Calculated properties

Crystal  System  Theory  Remark  r(C-H) [angstrom]  Vertical offset Δz from the highest non-H atom of the pre-adsorption surface [angstrom]
clean monoclinic HfO$_2$(001) surface  C atom (in C6H15O3Si; bonded to 2 H, O and C; C-O 1.45 Å, C-C 1.51 Å; one of 2 alike) of reacted Si(OEt)4 (split into C6H15O3Si (on Hf and O) and C2H5O (on Hf)), coverage 0.95 per nm²  r2SCAN+rVV10  the surface is metastable, as it has a lower form; other products may be lower  1.09  2.4